First-principles data

[r²SCAN+rVV10] perovskite-type SrTiO3/BaZrO3 superlattice with (001) interfaces, 3 and 1 cation planes in turn, stress-free, space group Pc, pseudocubic axes a ≤ b (remark: not checked against measurements; omits the quantum motion that keeps real SrTiO3 non-polar): mean Ti polar displacement ⟨ua⟩ = 0.109 angstrom, b component of the average Ti polar displacement = 0.109 angstrom, average polar displacement of Ti along c = 0.041 angstrom